First-principles data

Compound, Space group, Functional, Result
SnAuYTe3, "Pnma, No. 62", r2SCAN+rVV10, electron mass (along b) 0.56 m_e; electron mass (along a) 0.75 m_e; electron mass (along c) 0.83 m_e
TaHfCAs, "P-6m2, No. 187", r²SCAN, resistivity times mean free path along worst axis 58.7 ×10⁻¹⁶ Ω m²